A (110) slab of Mg4CuO5 (space group I4/mmm) (thickness t = 6.3 Å) was studied in HSE06 (remark: doubtful: it includes the strain energy of another functional's geometry), where its surface energy equals 0.79 J/m2.

Within WC, the (100) surface of TiRh5 (space group Cmmm) (7.6 Å film) (remark: doubtful: it includes the strain energy of another functional's geometry) is found to have a surface energy of 2.79 J/m2.

A (11-20) slab of MgCd2STe2 (space group P3m1) (thickness t = 4.4 Å) was studied in HSEsol (remark: doubtful: it includes the strain energy of another functional's geometry), where its surface energy equals 0.26 J/m2.

A (010) slab of Ti2VSi2Ge (space group Cmmm) (thickness t = 8.6 Å) was studied in r2SCAN+rVV10, where its surface energy equals 1.35 J/m2.

A (11-20) slab of C40 TaSi2 (space group P6422) (thickness t = 10.3 Å) was studied in r2SCAN, where its surface energy equals 2.37 J/m2.

A (101) slab of PdTl2 (space group I4/mcm) (thickness t = 6.5 Å) was studied in SG4 (remark: doubtful: it includes the strain energy of another functional's geometry), where its surface energy equals 0.67 J/m2.

A (101) slab of ScAlN2 (space group P4/nmm) (thickness t = 11.5 Å) was studied in r2SCAN, where its surface energy equals 2.89 J/m2.

The (001) surface of CoPtSi2 (space group P21) (4.7 Å film) was studied in MACE-MPA-0 (machine-learned potential), where its surface energy equals 0.81 J/m2.

Within r2SCAN+SOC, the (10-10) surface of AuCu2InSn4 (space group P-3m1) (11.3 Å film) (remark: doubtful: it includes the strain energy of another functional's geometry) is found to have a surface energy of 0.58 J/m2.

A (100) slab of Sc4ZrN4 (space group I4/m) (thickness t = 10.7 Å) was studied in r2SCAN, where its surface energy equals 2.01 J/m2.

A (010) slab of FeSeS (space group P21/c) (thickness t = 5.5 Å) was studied in PET-OMat-S (machine-learned potential), where its surface energy equals 0.90 J/m2.

A (100) slab of Pd4Au2Cu5 (space group C2/m) (thickness t = 19.2 Å) was studied in r2SCAN+SOC, where its surface energy equals 1.67 J/m2.